| Compound | Symmetry | System | Theory | Result |
|---|---|---|---|---|
| Cu$_{2}$HgSiS$_{4}$ | I$\bar{4}$2m, tetragonal | - | r2SCAN | bulk elastic modulus 81 GPa |
| Nb$_{2}$V$_{3}$Al intermetallic | R$\bar{3}$m, rhombohedral | (11$\bar{2}$0) biaxial strain, ε = -2.4% | r2SCAN | lattice constant a 4.851 angstrom; cell length c 12.82 angstrom; density ρ 6.808 g/cm3; mean nearest-neighbour (NN) spacing 2.579 angstrom; d$_{min}$(Nb–first shell) 2.828 angstrom; d$_{max}$ from Nb to its first coordination shell 3.223 angstrom |
| Mg3ZnO4 | Pm-3m | at 15 GPa | HSE06 | volume 8.8 A^3/atom |
| ordered GaAs$_{0.8}$Sb$_{0.2}$ | R3m, rhombohedral | at 6 GPa | HSE06 | calculated minimum direct energy gap 0.843 eV |
| ordered InAs$_{0.5}$P$_{0.25}$Sb$_{0.25}$ | I$\bar{4}$, tetragonal | (001) biaxial strain, ε = +1% | PET-MAD-S 1.6 (machine-learned potential) | volume 29.4 A^3/atom |
| V$_{6}$AlZn intermetallic | Amm2, orthorhombic | keeping the V$_{6}$AlSn lattice | HISS | near-Fermi-level density of states (DOS, window half-width ≈ 0.2 eV) 0.605 states/eV per atom |
| MnPt$_{5}$ intermetallic | Cmmm, orthorhombic | +2% (010) biaxial strain, out-of-plane dimension fixed | r2SCAN | lowest optical-branch frequency at the BZ center (negative for an imaginary mode) 85.61 1/cm |
| zirconium niobium copper silicide (ZrNbCu$_{2}$Si$_{4}$) | P4mm, tetragonal | - | HSE06 | near-Fermi-level density of states (DOS, window half-width ≈ 0.2 eV) 0.145 states/eV per atom |
| lithium mercury iodide (Li$_{2}$HgI$_{4}$) | I$\bar{4}$2m, tetragonal | at 0.5 GPa | HSE06+BSE | E$_{b}$ (lowest direct exciton) 0.482 eV; spectral position of the lowest-energy bright exciton 2.564 eV |
| Sc4GaB3O12 | P-1 | - | r2SCAN | density ρ 3.414 g/cm3; mean nearest-neighbour (NN) spacing 1.612 angstrom; lattice constant a 5.129 angstrom; lattice parameter b 5.809 angstrom; cell length c 8.055 angstrom; B-site bond length averaged over the 6 nearest neighbours 2.253 angstrom |
| Rb$_{4}$IBr$_{3}$F$_{4}$ | Amm2, orthorhombic | - | PBEsol | directional harmonic mean hole mass ⟨1/m$_{h}$*⟩⁻¹ 1.873 m_e; G$_{H}$ 7.57 GPa; Young's modulus (Voigt–Reuss–Hill average) 20.25 GPa; Γ-point frequency of the computational cell's topmost phonon branch 288.7 1/cm; mixing energy relative to RbBrF and RbIF in the I4/mmm structure -3.499 meV/atom; Hill-averaged Poisson ratio 0.337 |
| magnesium tungsten sulfide (MgWS$_{4}$) | P2/c, monoclinic | (100) biaxial strain, ε = -3% | PET-MAD-S 1.6 (machine-learned potential) | strain energy 14.45 meV/atom; avg. in-plane stress (+ = tension) -3.938 GPa |